Within TASK on r²SCAN+rVV10 geometries, heavily As-doped γ-InSe (R3m), [As] = 5.3×10²⁰ cm⁻³ (3.12% of Se sites) (bulk, supercell with neutral dopants, site next to 3 In in the lower (−z) half-layer, fixed undoped r2SCAN+rVV10 lattice, Wyckoff site symmetry 3m, spin-orbit coupling omitted) (remark: not checked against measurements; another form is close in energy, and other methods may prefer it) is found to have a free holes per dopant of 1.

The etch step *RuCl + *Cl → RuCl2(g) (the Ru is an adatom, and takes Cl from the terrace) on Ru(10-10) with 1.1 Cl per nm² on its terrace (0.92 nm² cell) was studied in rev-vdW-DF2//r²SCAN+rVV10 (remark: not checked against measurements; its electronic state is in doubt; r2SCAN+rVV10's magnetism here may be an artefact; the open-shell product is less sure), where its E_rxn to the isolated products equals 6.36 eV, its desorption energy of the volatile product equals 6.03 eV and its desorption energy of the gaseous product relative to its most stable adsorbed state found equals 6.38 eV.

Within PBEsol ΔSCF on r²SCAN geometries, a sulfur–nitrogen defect pair (S_C–N_C) in 4H-SiC [P6_3mc] (4H polytype, charge +1, on the C site with 4 Si at 1.88 to 1.90 Å and the C site with 4 Si at 1.89 Å, atom: N with 4 Si at 1.82 to 2.06 Å, part of the defect) (remark: such values missed their lab check) is found to have a ΔE_B(N 1s) relative to N_C (q = +1) of -0.76 eV.

dissociation of adsorbed Al(CH3CH(CH2)CH3)(cyclopentadienyl) into adsorbed Al(CH3CH(CH2)CH3) and adsorbed cyclopentadienyl on the Al-terminated (10-11) surface of Ni2Al3 was studied in rev-vdW-DF2 (remark: this method missed its lab check; no saddle, as the path falls straight to the products), where its forward barrier on the proposed reaction coordinate, measured from the adsorbed reactant equals 0.20 eV.

A Zn atom (bonded to 4 O; 3.30 Å from the defect) at interstitial H (charge +1; as a hydroxyl; nearest metals Ga at 2.3 Å, Ga at 2.6 Å, In at 2.7 Å, Ga at 2.8 Å and In at 3.0 Å) in amorphous In-Ga-Zn-O (In:Ga:Zn = 1:2:1) was studied in LAK on r²SCAN geometries (remark: such values missed their lab check; a learned potential made the glass), where its ⁶⁷Zn C_Q equals -12.1 MHz.

Within HSE06 on r²SCAN geometries, Zn2SnO4 (P4122) with Ta on 12.5% of the Zn sites (3.1×10²¹ cm⁻³) (periodic array of neutral dopants, site beside 6 O, at the undoped r2SCAN lattice, site symmetry 1, no spin-orbit coupling) (remark: not checked against measurements; one dopant per cell can't show mixed charge states) is found to have a ratio of free-carrier concentration in the host bands to dopant concentration of 0.00.

Zn0.67Mg0.33O in the zinc blende structure with lithium occupying 4.17% of the cation sites and compensating vacancies at 2.08% of the oxygen sites (zero stress, one Zn30Mg16Li2O47 special quasirandom structure (SQS)) was studied in r²SCAN+rVV10, where its crystal volume per cation-sublattice site equals 23.48 Å^3.

A nickel–indium defect pair (Ni_i–In_Si) in Si (charge 0, spin 1/2, about Cs symmetry, nucleus: Ni with 5 Si at 2.27 to 2.37 Å and 1 In at 2.53 Å, part of the defect and with the most spin) was studied in HSE (remark: not checked against measurements), where its C_Q(⁶¹Ni) equals -20.4 MHz and its asymmetry parameter η equals 0.20.

ZnO (P63mc) at a doping level of 2.6×10²¹ cm⁻³ (6.25% substitution of Zn by Tl) (periodically repeated neutral dopants, lattice constants fixed at the undoped r2SCAN values, no SOC) was studied in TASK on r²SCAN geometries (remark: not checked against measurements; its carriers are neither clearly free nor bound), where its theoretical mean height above the valence band edge of the majority-spin impurity band in the forbidden gap equals 1.80 eV, its theoretical low-energy edge of the spin-majority impurity band (IB) in the forbidden gap, measured from the VB top equals 0.88 eV, its theoretical top of the majority-spin in-gap impurity band relative to the VBM equals 2.11 eV, its in-gap impurity band filling (majority spin) equals 79 %, its fraction of the majority-spin in-gap impurity band localized on Tl equals 34 % and its contribution from the neighbours of Tl to the impurity band in the band gap (majority spin) equals 48 %.

S on O's site next to a vacancy of O in monoclinic HfO2 [P21/c] (charge -1, spin 1/2, on the O site with 3 Hf at a mean 2.08 Å and the O site with 3 Hf at a mean 2.08 Å, about C1 symmetry, nucleus: S with 4 Hf at 2.37 to 3.03 Å and 1 O at 2.72 Å, part of the defect, 2.37 Å from the atom with the most spin) was studied in HSE (remark: this charge is never the stable one; the isotropic part lacks core polarization), where its sulfur-33 hyperfine interaction principal value closest to zero equals -1.83 MHz, its ³³S A-tensor eigenvalue with the middle absolute value equals -3.50 MHz and its ³³S HFC tensor principal component (largest in magnitude) equals -4.21 MHz.

Within RPBE, Mn GB diffusion, Σ5 (001) twist boundary in fcc Cu (remark: the same calculation in r2SCAN missed its lab check) is found to have a [310] diffusion activation energy, migration plus any defect formation of 0.80 eV.

The 13 O atoms (those within 4 Å of the defect) at interstitial H (charge -1; as H on metal; nearest metals In at 2.1 Å, In at 2.2 Å, In at 2.4 Å, In at 2.5 Å and In at 3.2 Å) in In2O3 in the amorphous phase was studied in r²SCAN (remark: not checked against measurements; a learned potential made the glass; usually not the lowest form at this charge; includes a lasting rearrangement of the glass; without the cell's charged background, about 0.2 eV higher per unit of positive charge), where its initial-state contribution to the mean oxygen 1s binding-energy shift from the same atoms in the absence of the defect equals -0.08 eV.

A hydrogen–vacancy defect pair (H_i–V_N) in beta-Si3N4 (N site with Si coordination number 3 and average bond distance 1.73 Å, supercell moment 1 μB for charge +1, 0 μB for charge 0, metastable atomic arrangement for charge +1) was studied in DD-r²SCAN (remark: one charge is never the lowest (negative U); such values missed their lab check), where its Franck–Condon relaxation energy in charge state +1 after a vertical transition from charge state 0 equals 1.49 eV, its mean number of phonons emitted (Huang–Rhys factor) on relaxing in charge state +1 from the charge 0 geometry equals 38, its effective phonon energy at charge +1, +1/0 configuration coordinate equals 35 meV, its Franck–Condon relaxation energy in charge state 0 after a vertical transition from charge state +1 equals 1.80 eV, its mean number of phonons emitted (Huang–Rhys factor) on relaxing in charge state 0 from the charge +1 geometry equals 36 and its effective phonon energy at charge 0, +1/0 configuration coordinate equals 47 meV.

Within GGA-PBEsol, the band of the bend of OH bonded to In and Zn (the higher in wavenumber of 2 such; one mode per cell) at the reacting site after the step O-H* + O-SiH2(NHtBu)* → (O)2SiH2* + tBuNH2 (earlier: SiH2(NHtBu)2 binds at O-H and loses NHtBu as tBuNH2) on a-InGaZnO4 terminated by OH at an areal density of 6.9 nm⁻² (supercell cross-section 1.2 nm²) (remark: not checked against measurements; one small patch, and a learned potential made the glass; the product may have lower forms; rough, from few k-points) is found to have an I_IR per cell (in-plane, x + y) of 94 km/mol.

an O vacancy with added H near the interface of HfO2 on Si(001) (2.7 Å into the amorphous HfO2 from interface 1, the upper (001) face of Si against HfO2) was studied in HISS (remark: one site in one model; a nearby site is lower; a lower state of another sort isn't counted; a lower structure may be missing; the passivant doesn't stay bonded at the defect; includes a wider rearrangement of the stack; its depth differs with its charge; not checked against measurements), where its energy gained on binding a free hydrogen atom when the Fermi level lies at the valence band maximum of silicon equals 3.08 eV.

Zinc replacing aluminum at the intrinsic stacking fault on the (111) plane in AlN [F-43m] (-1 charge state, referenced to the corresponding bulk site on the energetically favored side of the polar fault) was studied in r²SCAN (VASP) (remark: not checked against measurements; uncertain by about 0.02 eV from the potential step across the fault), where its site energy ΔE in a hexagonal (h) stacking environment, 0.3 Å from the centre of the planar defect towards the cation-terminated face equals 0.381 eV, its E_site (hexagonal stacking, 2.2 Å from the fault midplane toward the anion face) equals 0.087 eV, its E_site at d = 2.8 Å from the fault center (cation-face side, cubic layer) equals 0.538 eV, its segregation energy E_seg (negative if favorable) in locally cubic stacking, 4.7 Å from the fault center on the anion-face side equals -0.014 eV and its segregation energy E_seg (negative if favorable) in locally cubic stacking, 12.3 Å from the fault center on the anion-face side equals 0.000 eV.

Within B3LYP-D4/C-PCM, the third intermediate in the aqueous cleavage of the Si-N bond of SiF2-NH in the ring SiF2NH(SiH2NH) (a cluster model of silicon nitride) by F⁻ (3 further explicit waters, etchant at 1 mol/L, associative path; at this point: adduct) is found to have an internuclear distance of the scissile Si–N bond to the leaving group of 1.996 Å.

An O atom (bonded to 1 In and 2 Zn; 3.07 Å from the defect) at an O vacancy (charge +2; the missing O was bonded to 2 In and 2 Zn; nearest metals Zn at 2.3 Å, In at 2.3 Å, In at 2.3 Å, Zn at 2.8 Å and Zn at 3.2 Å) in amorphous In-Ga-Zn-O (In:Ga:Zn = 1:1:2) was studied in r²SCAN (remark: such values missed their lab check; a learned potential made the glass), where its ¹⁷O quadrupolar coupling constant C_Q equals 5.50 MHz and its electric field gradient asymmetry parameter equals 0.53.

The reaction P-O + CH3OH → P-OCH3 + H-O of one molecule with one P-O bond in amorphous Si28B6P4O75 (BPSG, 3 B : 2 P : 14 Si) (attack on P with 4 O ligands, at one bond of length 1.58 Å selected for a low TS, leaving O attached to 1 P and 1 Si at 137° relative to the bond) was studied in r²SCAN on r²SCAN+rVV10 geometries (remark: the same calculation in r2SCAN+rVV10 missed its lab check on reaction energies; the glass is a bond-switching model), where its ΔE_r with respect to the isolated gas molecule and the empty glass host (exothermic if < 0) equals -0.31 eV.

solid Rh(C8H13O3)3 (C8H13O3 has SMILES CC([O-])=CC(=O)OC(C)(C)C) (molecular crystal, sp. gr. P21/c, Z(primitive) = 4, assumed isotypic with the Fe analogue) was studied in r²SCAN+rVV10//rev-vdW-DF2 (remark: the same calculation in rev-vdW-DF2 missed its lab check on differences between like compounds), where its static-lattice sublimation energy equals 167.6 kJ mol⁻¹ and its subl. enthalpy (298 K, ΔE_static − 2RT approximation) equals 162.6 kJ mol⁻¹.

The etch step (*O)2SiF2 + HF(g) + NH3(g) → (*O)SiF3 + *OH + NH3(g) (HF breaking the Si-O back bond, with NH3 as the proton's relay; once the site has reacted with 1 HF) on α-quartz SiO2(10-10) with 7.6 vicinal silanols per 100 Å² (supercell cross-section 1.31 nm²) was studied in HSE06-D3(BJ)//r²SCAN+rVV10 (remark: not checked against measurements; a better way to the gas may need less), where its desorption energy E_des of the volatile product equals 0.56 eV.

Within transition-state theory with Eckart tunneling on PW6B95-D3(BJ)//ωB97X-D3(BJ), the protonolysis reaction Nb(NH2)Cl4(g) + NH3(g) → Nb(NH2)2Cl3(g) + HCl(g) (remark: the same calculation in ωB97M-V missed its lab check on rates; a lower saddle may exist) is found to have a log10 rate constant (cm3 molecule-1 s-1, 100 °C, high-P limit) of -21.4, a log10 rate constant (cm3 molecule-1 s-1, 200 °C, high-P limit) of -19.7, a log10 rate constant (cm3 molecule-1 s-1, 300 °C, high-P limit) of -18.5 and a log10 rate constant (cm3 molecule-1 s-1, 400 °C, high-P limit) of -17.7.

Within RPBE on r²SCAN geometries, vacancy-mediated migration of calcium in Al3Sc [Pm-3m] (at an Al lattice site with a paired Al vacancy, rich limits bounded by the pure elements or by spontaneously forming vacancies, no competing compounds included) (remark: the same calculation in r2SCAN missed its lab check; diffusion in real samples may be far faster) is found to have an activation energy of diffusion with equilibrium vacancies, Al-rich of 2.20 eV and an activation energy of diffusion with equilibrium vacancies, Sc-rich of 1.62 eV.

Within transition-state theory with Eckart tunneling on ωB97M-V//ωB97X-D3(BJ), the protonolysis reaction BBr3(g) + CH3C(O)OH(g) → BBr2OC(CH3)(O)(g) + HBr(g) (remark: this method missed its lab check on rates; overstated, as the saddle lies below the reactants) is found to have a log10(k_∞/k_coll) at 100 °C of -2.2, a log10(k_∞/k_coll) at 200 °C of -2.9, a log10(k_∞/k_coll) at 300 °C of -3.4 and a log10(k_∞/k_coll) at 400 °C of -3.7.